| formula | symmetry | case | theory | result |
|---|---|---|---|---|
| Nb₂FeAu | P4/mmm | 197Au Mössbauer spectrum | r²SCAN | electric quadrupole splitting at the gold nucleus -1.41 mm/s; Au-site V_zz -13.3 ×10²¹ V/m²; Au quadrupolar asymmetry parameter η_Q 0.18 |
| MnIrPdAl | I4̄m2 | 193Ir Mössbauer spectrum | r²SCAN | electric quadrupole splitting at the iridium nucleus 1.72 mm/s; Ir-site V_zz 11.1 ×10²¹ V/m²; Ir quadrupolar asymmetry parameter η_Q 0.00 |